{"formula": "orthorhombic Sb2Se3", "sg": "Pnma", "case": "interstitial Ni", "xc": "HSE", "remark": "a lower state may be missing; less sure for a partly filled d or f shell; this method missed its lab check", "charge-state transition level (0/+1) referenced to the VBM [eV]": 1.26, "charge-state transition level (0/+1) under the CBM [eV]": 0.18}
{"formula": "amorphous Si2N2O with 1.7 × 10¹⁴ NH2/cm², 3.4 × 10¹⁴ OH/cm² and 3.4 × 10¹⁴ NH/cm²", "case": "etch step (*NH)2(*O)SiF + HF(g) + HF(g) → (*NH)(*O)SiF2 + *NH2 + HF(g) (HF breaking the Si-N back bond, with a second HF as the proton's relay), at the Si that starts bonded to F at 1.59, O at 1.64, N at 1.69 and N at 1.71 Å, whose 1.71 Å bond breaks, 1.18 nm² cell", "xc": "r2SCAN+rVV10", "remark": "this method missed its lab check on barriers; a higher saddle may lie on the way; its edge-sharing tetrahedra may be unusually reactive; one patch of a glass that a learned potential made; one site of one small amorphous model; the saddle covers only a later part of the step; the saddle covers only part of the step; the surface is metastable, as it has a lower form", "E(TS) − E(separated reactants) [eV]": -0.92, "transition-state energy relative to the adsorbed products [eV]": 0.83}
{"formula": "orthorhombic iridium monosilicide", "sg": "Pnma, no. 62", "case": "vacancy-assisted silver migration, on Si's site, paired with a vacancy of Si, axes b < a < c, rich limits set by the pure elements or spontaneous vacancies, ignoring other compounds", "xc": "RPBE on r2SCAN geometries", "remark": "the same calculation in r2SCAN missed its lab check; diffusion in real samples may be far faster", "Q with thermal equilibrium vacancies (Ir-rich limit) [eV]": 2.43, "Q with thermal equilibrium vacancies (Si-rich limit) [eV]": 3.76}
{"formula": "SiH3SiH2 on Ni/Si-terminated NiSi(111) in the presence of preadsorbed CH2CHCH2 (1.7 × 10¹⁴ cm⁻²)", "case": "1.16 nm² cell", "xc": "r2SCAN+rVV10//rev-vdW-DF2", "remark": "the same calculation in rev-vdW-DF2 missed its lab check on clean surfaces", "reaction energy of formation from gaseous SiH4 and gaseous H2 [eV]": -1.12, "change in E_ads with respect to the pristine surface (positive = less strongly bound) [eV]": -0.05}
{"formula": "monoclinic hafnia", "sg": "P21/c, no. 14", "case": "calcium-titanium pair (Ca_Hf–Ti_Hf), charge -2", "xc": "r²SCAN", "remark": "such values missed their lab check", "initial-state ΔBE(O 1s) vs. defect-free crystal (single atom at r = 0.8 Å from defect center) [eV]": -0.19, "initial-state ΔBE(O 1s) vs. defect-free crystal (single atom at r = 2.3 Å from defect center) [eV]": -0.15, "initial-state ΔBE(O 1s) vs. defect-free crystal (single atom at r = 2.4 Å from defect center) [eV]": -0.08, "initial-state ΔBE(O 1s) vs. defect-free crystal (single atom at r = 2.5 Å from defect center) [eV]": -0.78, "initial-state O 1s BE shift vs. pristine bulk (one atom at 3.0 Å from the defect center, lower-valued of 2 distinct environments there) [eV]": -1.03, "initial-state O 1s core-level binding energy shift relative to the pristine crystal for an atom 3.0 Å from the defect center (higher value of 2 inequivalent site types at that distance) [eV]": -0.65}
{"formula": "Hf", "sg": "P63/mmc", "case": "(10-11) surface, 17.0 Å slab, relaxed in the 1×1 cell, cut between atomic planes 2.02 Å apart, for the Hf atom 2.31 Å below the outermost atom", "xc": "r²SCAN", "remark": "r2SCAN probably overstates the clean faces' magnetism", "vertical shift from the bulk lattice site (positive towards the vacuum) [angstrom]": 0.02, "in-plane shift Δr∥ from the bulk lattice site [angstrom]": 0.03, "Bader effective charge Q [e]": 0.27, "closest Hf–Hf separation [angstrom]": 3.087, "atomic magnetic moment [μ_B]": 0.01}
{"formula": "single Fe atom adsorbed at the B step edge (triangular microfacet) of Au(111)", "xc": "GGA-PBEsol", "step-foot site energy referenced to the terrace [eV]": -0.885}
{"formula": "amorphous In-Ga-Zn oxide (In:Ga:Zn = 3:1:1)", "case": "nearest metal to an H on metal at an O vacancy holding one H (charge -1; with two electrons trapped on metals)", "xc": "LAK ΔSCF on r2SCAN geometries", "remark": "not checked against measurements; a learned potential made the glass; most sites may ionize in a larger cell; some sites include a lasting rearrangement of the glass; most sites are probably less stable than at charge +1", "1-standard-deviation spread of the Ga 2p XPS chemical shift over the 5 sites at which that atom is gallium [eV]": 0.25, "1-standard-deviation spread of the In 3d XPS chemical shift over the 11 sites at which that atom is indium [eV]": 0.20}
{"formula": "Ga2O3 (amorphous)", "case": "Ga atom (neighbours O at 1.84, 1.88 and 1.98 Å; H at 1.61 and 1.78 Å; nearest metal Ga at 3.06 Å; 1.58 Å from the defect) at an O vacancy holding two H (charge 0; as two H on metals; the missing O was bonded to 3 Ga; nearest metals Ga at 1.6 Å, Ga at 2.0 Å, Ga at 2.1 Å, Ga at 3.0 Å and Ga at 3.6 Å)", "xc": "r²SCAN", "remark": "such values missed their lab check; a learned potential made the glass", "⁷¹Ga QCC (C_Q) [MHz]": -14.5, "asymmetry parameter η of the electric field gradient tensor": 0.70}
{"formula": "β-Si3N4(0001) with 6.0 × 10¹⁴ NH2/cm² and 6.0 × 10¹⁴ NH/cm²", "case": "etch step (*N)2(*NH)SiF + HF(g) + MeOH(g) → (*N)2SiF2···*NH2 + CH3OH(g) (HF adding across the Si-N back bond (to *NH), with MeOH as the proton's relay), 1.50 nm² cell", "xc": "r2SCAN+rVV10", "ZPE correction to Ea (adsorbed state → TS) [eV]": -0.10, "transition-state ZPVE relative to that of the separated reactants [eV]": 0.01, "zero-point vibrational energy (ZPVE) correction to the coadsorption energy of the two unreacted molecules [eV]": 0.11, "zero-point energy correction to the reaction energy from separated reactants to separated products [eV]": 0.14}
{"formula": "amorphous oxide with a metal composition of In:Ga:Zn = 2:3:1", "case": "O atom (neighbours Ga at 1.83 Å (which has 4 O), Zn at 1.89 Å (5 O), In at 2.16 Å (5 O); 2.97 Å from the defect) at an O vacancy (charge 0; the missing O was bonded to 2 In and 1 Ga; nearest metals Ga at 1.5 Å, In at 2.4 Å, In at 2.5 Å, Zn at 2.9 Å and Ga at 2.9 Å)", "xc": "r²SCAN", "remark": "not checked against measurements; a learned potential made the glass; with the core hole its sign may differ", "initial-state chemical shift of the O 1s binding energy from its mean in the defect-free film [eV]": -0.50, "O 1s binding energy shift in the initial-state approximation, relative to the same atom without the defect [eV]": -0.31}
{"formula": "indium zinc oxide (amorphous, 1 In per 5 Zn)", "case": "O atom (bonded to 3 Zn; 2.83 Å from the defect) at interstitial H (charge -1; as a hydroxyl; nearest metals Zn at 2.4 Å, Zn at 2.4 Å, In at 2.6 Å, Zn at 2.7 Å and In at 2.9 Å)", "xc": "HSE06 on r2SCAN geometries", "remark": "such values missed their lab check; a learned potential made the glass; it may ionize in a larger cell; metals trap two of the electrons, and in HSE06 such forms are almost never as stable as charge +1", "¹⁷O QCC (C_Q) [MHz]": 4.24}